Simulation summary

Within r2SCAN+rVV10, the band of the symmetric C-H stretch of CH3 bonded to Si (2 modes per cell) at the reacting site after the step O-H* + SiMe3(NMe2) → O-SiMe2(NMe2)* + CH4 on amorphous SiO2 with a surface OH density of 4.1 nm⁻² (1.5 nm² cell) (remark: one small patch, and a learned potential made the glass; the product may have lower forms) is found to have a bond length averaged over the stretching bonds of 1.094 Å.
The band of the symmetric Si-Cl stretch of Cl bonded to Si (mixed with the Ge-Si stretch of Si bonded to three Cl and Ge; skeletal bend at Si bonded to three Cl and Ge; one mode per cell) at the reacting site after the step SiCl2(g) + Cl* → SiCl3* (at a surface Ge atom next to Si) on Cl-covered Si(001)-2×1 (2.4 nm² cell) was studied in r2SCAN+rVV10 (remark: the product may have lower forms), where its bond length averaged over the stretching bonds equals 2.036 Å, its Cartesian force constant of the bonded pair projected onto the bond axis equals 15.2 eV/Å² and its relative contribution of the named vibration to the band equals 62 %.
Within r2SCAN+rVV10, the band of the antisymmetric Mo-F stretch of F bonded to Mo (mixed with the bend of OH bonded to two Al; the higher in wavenumber of 2 such; one mode per cell) at the reacting site after the step O-H* + MoF6 → O-MoF5* + HF on hydroxylated (0001) surface of α-Al2O3 at a bridging OH coverage of 15.3 nm⁻² (1.4 nm² cell) (remark: the product may have lower forms) is found to have a bond length averaged over the stretching bonds of 1.878 Å and a Cartesian force constant of the bonded pair projected onto the bond axis of 19.5 eV/Å².
The band of the Mo-Cl stretch of Cl bonded to Mo (mixed with the skeletal bend at Mo bonded to Cl, Ge and two O; one mode per cell) at the reacting site after the step Ge-H* + MoO2Cl2 → Ge-MoO2Cl* + HCl on H-saturated Ge(100)-2×1 (two H per dimer, one on each Ge) (1.3 nm² cell) was studied in r2SCAN+rVV10 (remark: the product may have lower forms), where its bond length averaged over the stretching bonds equals 2.267 Å, its Cartesian force constant of the bonded pair projected onto the bond axis equals 15.3 eV/Å² and its relative contribution of the named vibration to the band equals 77 %.
The band of the C-H stretch of CH3 bonded to C (the 3rd highest in wavenumber of 3 such; one mode per cell) at the reacting site after the step Hf(NEtMe)4 → Hf(NEtMe)3* + NEtMe* on bare (0001) facet of β-phase Si3N4 (1.5 nm² cell) was studied in rev-vdW-DF2 (remark: the product may have lower forms), where its bond length averaged over the stretching bonds equals 1.116 Å.
Within rev-vdW-DF2, the band of the symmetric C-H stretch of CH3 bonded to Si (3 modes per cell) at the reacting site after the step O-H* + SiMe3(NMe2) → O-SiMe3* + HNMe2 on hydroxylated monoclinic HfO2(001), with 7.6 bridging OH per nm² (1.1 nm² cell) (remark: the product may have lower forms) is found to have a bond length averaged over the stretching bonds of 1.103 Å.